Computed values

- SnAuLa (#186), +2% biaxial strain in the (0001) plane: DFT-LDA (remark: doubtful: the average over energy may be far from the value at the Fermi level itself, and can even change the other way) electronic DOS in a window of about ±0.2 eV centered on the Fermi energy 0.235 states/eV per atom
- GaLa3Mg2 (#65): DFT-LDA electronic DOS in a window of about ±0.2 eV centered on the Fermi energy 1.082 states/eV per atom
- rock-salt InSe, +1.5% biaxial strain in the (001) plane: r2SCAN meta-GGA electronic DOS in a window of about ±0.2 eV centered on the Fermi energy 0.454 states/eV per atom, average Fermi velocity 8.623 10⁵ m/s
- Mn2C (#58): DFT-LDA electronic DOS in a window of about ±0.2 eV centered on the Fermi energy 0.747 states/eV per atom, spin polarization near EF -2.68 %, maximum local spin moment 2.244 μB
- W3Ta3N4 (#99): DFT (PBEsol) electronic DOS in a window of about ±0.2 eV centered on the Fermi energy 0.290 states/eV per atom, arithmetic mean of the Voigt and Reuss shear moduli 190.7 GPa, polycrystalline Young's modulus (Hill) 484.8 GPa, C11 619.1 GPa, C12 297.4 GPa, C13 195.8 GPa
- SnHf2N (#166), on the lattice of Ti2SnN: rSCAN electronic DOS in a window of about ±0.2 eV centered on the Fermi energy 0.393 states/eV per atom, average Fermi velocity 6.879 10⁵ m/s
- CuAu4 (#139): BEEF-vdW electronic DOS in a window of about ±0.2 eV centered on the Fermi energy 0.284 states/eV per atom
- PtRu (#51): DFT-LDA electronic DOS in a window of about ±0.2 eV centered on the Fermi energy 1.495 states/eV per atom, average Fermi velocity 3.172 10⁵ m/s
- GaAuBi2 (R3m), at 3 GPa: r2SCAN meta-GGA electronic DOS in a window of about ±0.2 eV centered on the Fermi energy 0.467 states/eV per atom, average Fermi velocity 6.566 10⁵ m/s
- CsCl-type PdLi: TPSS electronic DOS in a window of about ±0.2 eV centered on the Fermi energy 0.354 states/eV per atom, average Fermi velocity 7.517 10⁵ m/s
- Al2CoLaLi (#123): DFT (PBEsol) electronic DOS in a window of about ±0.2 eV centered on the Fermi energy 0.538 states/eV per atom, arithmetic mean of the Voigt and Reuss shear moduli 47.77 GPa, polycrystalline Young's modulus (Hill) 117.7 GPa, C11 216.9 GPa, C12 7.24 GPa, C13 20.78 GPa
- ZrHf3C2N2 (#123): r2SCAN meta-GGA electronic DOS in a window of about ±0.2 eV centered on the Fermi energy 0.208 states/eV per atom